free-standing fluorite (Fm-3m) CeO₂(110) slab with 8 cation layers, with 2 HCl taken up on each face per 42 Å² cell by r2SCAN+rVV10 (remark: not checked against measurements; sensitive to the arrangement of H; the k-mesh can miss a band edge) -> higher of the two faces' vacuum levels minus the valence band edge energy 7.53 eV, ionisation energy I measured to the lower of the slab's two vacuum levels 7.34 eV, higher-vacuum-level-side electron affinity 5.60 eV, electron affinity (EA) on the lower-vacuum-level side 5.41 eV, theoretical band gap (counting any surface states) 1.93 eV
a free-standing (101) film of 5 cation layers cut from non-polar orthorhombic (Pbcn) ZrO2, indexed on a 5.0 × 5.6 × 5.2 Å cell, bare by r2SCAN+rVV10 (remark: the same calculation in HSE06 missed its lab check; the Pbcn crystal isn't quite a minimum; it may have no barrier to the lower form; only metastable; the k-mesh can miss a band edge) -> ionisation energy I from bulk E_v at the face with higher E_vac 6.55 eV, ionisation potential from the bulk valence band maximum at the lower-vacuum-level face 6.18 eV
isolated slab with 6 metal-atom layers built from bulk ferroelectric Pca21 Hf₀.₅Zr₀.₅O₂ in the (100) orientation, polar axis c, Hf and Zr in alternate planes, 1×2 cell, bare, doped with 2 Sm for Hf and 1 O vacancy per 51 Å² cell, dopants in the middle layers by r2SCAN+rVV10 (remark: not checked against measurements; the doped film is only metastable; the k-mesh can miss a band edge; 4f levels left out) -> ionisation potential at the surface with the higher vacuum level before doping 7.38 eV, E_vac − E_VBM at the face with the lower vacuum level before doping 7.65 eV, electron affinity on the side that had the higher vacuum level in the undoped film 3.44 eV, electron affinity at the face with the lower vacuum level before doping 3.71 eV, theoretical band gap (counting any surface states) 3.94 eV
free-standing β-Ga₂O₃ (001) slab (C2/m phase) with 6 cation layers, indexed on a 12.2 × 3.0 × 5.8 Å cell, at -2% biaxial strain, bare by r2SCAN+rVV10 (remark: the same calculation in HSE06 missed its lab check; the k-mesh can miss a band edge) -> ionisation potential from the bulk valence band maximum averaged over the two faces 9.84 eV